First-principles data

Compound & Symmetry & System & Method & Magnetic-ion PDOS normalized to the total DOS at the poorer DMFT gap edge (0 when the gap is absent or determined by a wide band) [%] & Average long-lived magnetic moment of the Co atoms from DMFT [Bohr magnetons] \\
\hline
cobalt nitride (Co5N) & I4/m & double counting: fixed, kelvin: 600 & PBEsol+DMFT at 600 K with a fixed double counting & 0.0 & 0.7 \\